Computed values

Task: estimate the DFT-PBEsol result for the (110) surface of ScInN2 in P4/mmm (6.8 Å film).
Answer: surface energy 1.06 J/m2

Q: What does DFT (r2SCAN) give for the (11-20) surface of CuPt-type Ga2AsSb (film thickness 8.3 Å) (remark: doubtful: it includes the strain energy of another functional's geometry)?
A: The surface energy is 0.56 J/m2.

Q: What does revTPSS give for the (0 1 0) surface of orthorhombic magnesium cadmium zinc oxide (MgCdZn2O4) in Amm2, orthorhombic (film thickness 8.0 Å) (remark: doubtful: it includes the strain energy of another functional's geometry)?
A: The surface energy is 2.07 J/m2.

Task: estimate the DFT-PBEsol result for the (10-10) surface of trigonal intermetallic RhCo2 in P-3m1, trigonal (film thickness 4.5 Å) (remark: doubtful: it includes the strain energy of another functional's geometry).
Answer: surface energy 2.94 J/m2

Q: What does vdW-DF-cx give for the (0 1 0) surface of orthorhombic vanadium niobium sulfide (VNbS4) in Cmmm, orthorhombic (film thickness 8.3 Å) (remark: doubtful: it includes the strain energy of another functional's geometry)?
A: The surface energy is 0.56 J/m2.

Q: What does PET-MAD-S 1.6 (machine-learned potential) give for the (1 1 0) surface of tetragonal Cd2SSe in P4/mmm, tetragonal (film thickness 8.3 Å)?
A: The surface energy is 0.33 J/m2.

Q: What does PBE+rVV10L give for the (11-20) surface of rhombohedral AgGaSbCl in R3m, rhombohedral (film thickness 6.5 Å) (remark: doubtful: it includes the strain energy of another functional's geometry)?
A: The surface energy is 0.33 J/m2.

Q: What does WC give for the (0 0 1) surface of cubic TaC (film thickness 11.2 Å) (remark: doubtful: it includes the strain energy of another functional's geometry)?
A: The surface energy is 1.85 J/m2.
In the lab, TaC (phase not stated) shows a mean surface energy of 1.29 J/m² (1373 K).

Q: What does DFT-PBEsol give for the (11-20) surface of rhombohedral YLuSe2F2 in R-3m, rhombohedral (film thickness 8.1 Å) (remark: doubtful: it includes the strain energy of another functional's geometry)?
A: The surface energy is 0.67 J/m2.

Task: estimate the TPSS result for the (1 0 0) surface of orthorhombic SnGeO4 in Cmmm, orthorhombic (film thickness 12.9 Å) (remark: doubtful: it includes the strain energy of another functional's geometry).
Answer: surface energy 1.06 J/m2

Q: What does DFT-PBEsol give for the (1 1 0) surface of tetragonal intermetallic NbCo2Al in P4/mmm, tetragonal (film thickness 7.8 Å)?
A: The surface energy is 2.59 J/m2.

Task: estimate the SevenNet-l3i5 (machine-learned potential) result for the (100) surface of NaFeAs in P4/nmm (7.9 Å film).
Answer: surface energy 0.56 J/m2

Task: estimate the DFT-PBE result for the (11-20) surface of trigonal Hg2SSe in P3m1, trigonal (film thickness 8.5 Å) (remark: doubtful: it includes the strain energy of another functional's geometry).
Answer: surface energy 0.10 J/m2

Task: estimate the PET-MAD-S 1.6 (machine-learned potential) result for the (11-20) surface of NbVN2 in P-6m2 (5.7 Å film).
Answer: surface energy 3.16 J/m2

Task: estimate the PET-MAD-S 1.6+D3(BJ) (machine-learned potential) result for the (100) surface of Na3AsSe4 in P-421c (18.6 Å film).
Answer: surface energy 0.41 J/m2

Q: What does optB86b-vdW give for the (110) surface of AlSb in F-43m (4.4 Å film) (remark: doubtful: it includes the strain energy of another functional's geometry)?
A: The surface energy is 0.62 J/m2.